Formula, Space group, System, Method, Result
monoclinic HfO2, #14, "nearest-neighbor H_i–Ti_Hf pair, charge 0, spin 1/2, about C1 symmetry, nucleus: O with 1 Ti at 2.09 Å and 3 Hf at 2.12 to 2.22 Å, 2.09 Å from the atom with the most spin", HSE06, "a_iso(¹⁷O) 1.44 MHz; axial component of the ¹⁷O hyperfine tensor, (A∥ − A_iso)/2 -3.51 MHz; oxygen-17 quadrupole coupling constant (QCC) 0.68 MHz; quadrupole asymmetry parameter 0.56; spin density integrated over the atom's Voronoi cell 0.023 electrons; l = 1 component of the spin population in the atom's PAW sphere 0.006 electrons"
quartz (SiO2), #154, "nearest-neighbor O_i–C_Si pair, charge +1, spin 1/2, about C1 symmetry, nucleus: O with 1 O at 1.33 Å and 1 Si at 1.71 Å, 1.33 Å from the atom with the most spin", PBEsol on HSE06 geometries, "a_iso(¹⁷O) -11.2 MHz; axial component of the ¹⁷O hyperfine tensor, (A∥ − A_iso)/2 -51.8 MHz; oxygen-17 quadrupole coupling constant (QCC) -11.6 MHz; spin density integrated over the atom's Voronoi cell 0.293 electrons"